Computed values

When an In atom (bonded to 5 O; to 6 O without the defect; 2.64 Å from the defect) at an O vacancy holding two H (charge +2; as one H on metal and a hydroxyl; the missing O was bonded to 2 In and 1 Zn; nearest metals In at 2.0 Å, In at 2.3 Å, Zn at 2.7 Å, Ga at 3.4 Å and Ga at 3.6 Å) in glassy InGaZnO₄ is calculated with r2SCAN (remark: such values missed their lab check, which had only other elements; a learned potential made the glass; the structure isn't a minimum in HSE06), the quadrupole coupling C_Q of ¹¹⁵In is 324 MHz and the field-gradient asymmetry η is 0.64.